Simulation summary

[PET-OMat-S (machine-learned potential)] tetragonal SrGaAlSe4 [P4/nbm]: volume = 28 Å³ per atom
[LDA] GdGa2 [P6/mmm], (11-20) surface, 8.4 Å film (remark: doubtful: it includes the strain energy of another functional's geometry): surface energy = 1.5 J/m²